DFT results

r2SCAN+rVV10 predicts that tetragonal (P4mm) PbZr0.5Ti0.5O3(001) sandwiched between short-circuited Rh(001) electrodes (17 cation planes thick, ending in (Zr,Ti)O2, ordered alloy, fcc Rh strained to fit the film, abrupt single-domain model) (remark: not checked against measurements) has a minimum in-plane principal strain applied to the electrode to match the film (positive for tension) of -6.0 % and a principal strain ε_max of the electrode constrained to the film lattice (negative if compressive) of -6.0 %.
r2SCAN+rVV10 predicts that a (001) slab of Hf0.5Zr0.5O2 in the monoclinic P21/c phase between shorted Ir(110) capacitor plates (8 cation planes thick, ordered alloy, clamped to the polar phase's lattice, twofold axis a along the polar phase's long axis, fcc Ir strained to fit the film, abrupt single-domain model) (remark: not checked against measurements) has a minimum in-plane principal strain applied to the electrode to match the film (positive for tension) of -3.6 % and a principal strain ε_max of the electrode constrained to the film lattice (negative if compressive) of -1.8 %.
r2SCAN+rVV10 predicts that a shorted capacitor of monoclinic (P21/c) Hf0.5Zr0.5O2 (001) between O-ended RuO2(100) electrodes (8 cation planes thick, ordered alloy, clamped to the polar phase's lattice, twofold axis a along the polar phase's long axis, rutile RuO2 strained to fit the film, abrupt single-domain model) (remark: not checked against measurements) has a minimum in-plane principal strain applied to the electrode to match the film (positive for tension) of -4.0 % and a principal strain ε_max of the electrode constrained to the film lattice (negative if compressive) of -1.3 %.
r2SCAN+rVV10 gives a shorted metal-ferroelectric-metal structure of Pca2_1 HfO2(001) with C-terminated TiC(111) as top and bottom electrodes (8 cation planes thick, rock-salt TiC strained to fit the film, single domain, polarization counted from cubic fluorite) (remark: not checked against measurements) a minimum in-plane principal strain applied to the electrode to match the film (positive for tension) of -1.5 % and a principal strain ε_max of the electrode constrained to the film lattice (negative if compressive) of -1.3 %.
r2SCAN+rVV10 gives the V(111)/w-AlN(0001)/V(111) capacitor in short circuit (8 cation planes thick, bcc V strained to fit the film, abrupt single-domain model) (remark: not checked against measurements) a minimum in-plane principal strain applied to the electrode to match the film (positive for tension) of -2.6 % and a principal strain ε_max of the electrode constrained to the film lattice (negative if compressive) of -2.6 %.